At the r2SCAN level, Rb4SeSO6 [P3m1] shows a Γ-point frequency of the computational cell's topmost phonon branch of 954.9 1/cm.
According to AM05, the yttrium indium bismuth oxide Y6InBiO2 [Fm-3m] has a density of states within about 0.4 eV of the Fermi energy of 0.855 states/eV per atom.
According to HSE06, intermetallic CaNiLiGa [R3m] has a lowest optical phonon frequency at Γ (imaginary shown as negative) of 129.0 1/cm.
According to PBEsol, intermetallic CoPtCu10 [C2/m] has a lowest optical phonon frequency at Γ (imaginary shown as negative) of 97.74 1/cm.